Computed values

crystal & case & theory & remark & minimum W-Mo internuclear distance [Å] & Bader charge on the tungsten solute [e] & Δδn (normal expansion, relative to clean GB) [Å] \\
\hline
bcc-Mo Σ5 (001) twist grain boundary containing W & substituting for Mo, 1.01 solute atoms per nm² & r²SCAN & the solute's site lies off the boundary plane & 2.69 & -0.16 & 0.00 \\